Computed values

CoPdSi$_2$ [P2$_1$, no. 4]
functional: PET-OMat-S (machine-learned potential)
volume: 13 Å³ per atom

GaAlN2 [P3m1], on the lattice of InAlN2
functional: PBEsol
B$_0$: 88 GPa

ZrPt$_3$S$_4$Se$_4$ [P2/m, no. 10]
functional: rVV10
remark: doubtful: the gap is so narrow that the bands may be crossed or inverted
computed energy gap: 0.1 eV

Hf$_2$P$_2$S [P-3m1, no. 164]
functional: PET-OMAD-S+D3(BJ) (machine-learned potential)
remark: doubtful: it relaxed to a cell whose proportions differ from the given one's by over 8%
volume: 16 Å³ per atom

MnCoNi$_6$ [P4/mmm, no. 123]
functional: LAK
magnetic moment per atom: 1.3 μB per atom

Ta$_3$Nb$_3$V$_2$N$_8$ [P3m1, no. 156], ε$_{biax}$ = -0.8% in the (0001) plane
functional: PBEsol
density of states within about 0.4 eV of the Fermi energy: 0.126 states/eV per atom
strain energy E$_s$: 3.372 meV per atom
half-trace of the in-plane stress tensor (compression negative): -6.474 GPa

Mg$_6$LuSc [P-6m2, no. 187]
functional: PBE
volume: 24 Å³ per atom

Mo2S3Se, sheet
functional: GFN1-xTB (tight binding)
direction-averaged hole mass m$_h$ (harmonic mean): 1.311 mₑ

Sc$_2$InGaO$_6$ [Cm, no. 8], 57% unlike-species pairs, Cm ordering
functional: vdW-DF-cx
remark: doubtful: the cells may differ in a second way, such as a distortion that only some of them made, so their differences needn't come from the stated change
computed energy gap: 2.5 eV

benitoite-type BaTiSi$_3$O$_9$, ε$_{biax}$ = +1% in the (10-10) plane
functional: rigid-ion Morse (force field)
strain energy E$_s$: 1.967 meV per atom
half-trace of the in-plane stress tensor (compression negative): 2.259 GPa

InAl$_2$PAs$_2$ [Imm2, no. 44], ε$_{biax}$ = +2.4% in the (010) plane
functional: PBE
remark: without LO-TO splitting
highest-frequency Γ mode without LO–TO splitting: 403 cm-1

Hf$_2$PbSiO$_8$ [I-4m2, no. 119]
functional: PBEsol
remark: without LO-TO splitting
highest-frequency Γ mode without LO–TO splitting: 924 cm-1

InGaO$_3$ [Cm, no. 8], uniaxial [010] strain of -1.5%
functional: PBEsol
electron effective mass: 0.18 mₑ

Al$_2$AsP [P-4m2, no. 115]
functional: PBEsol
computed minimum vertical band gap: 1.335 eV

MoNiSi [F-43m, no. 216]
functional: PBEsol
magnetic moment per atom: 0.4 μB per atom

Sc$_2$MgCdIn$_2$O$_8$ [Pm, no. 6]
functional: MACE-MPA-0 (machine-learned potential)
remark: without LO-TO splitting
highest-frequency Γ mode without LO–TO splitting: 648 cm-1